HSE06 gives the C_Si substitutional defect near the nitrided SiO2/4H-SiC(11-20) interface (site coordinated to 4 C in the 4H-SiC layer, at a distance of 3.7 Å from interface 1) (remark: one site in one model; one charge is only metastable; this method missed its lab check; includes rebonding) a vertical level above valence band of 4H-SiC (charge -1 to 0) of 2.08 eV, a relaxation energy after the vertical transition (charge -1 to 0) of 1.10 eV and a mass-weighted displacement ΔQ between the charge states (0/-1) of 4.5 amu^½ Å.